Calculated properties

With PBE, we obtain for Cd2SeTe in #160 a ΔE relative to P-4m2 of 3.56 meV/atom.